Simulation summary

Within r2SCAN, an ordered alloy formed by replacing 1 out of every 6 Ga atoms with In in GaN (#186) (wurtzite structure, neutral Ga5InN6 cell of symmetry P31m) (remark: good to about 1 Å³) is found to have a misfit volume per In solute atom with respect to the pure host of 7.4 Å³.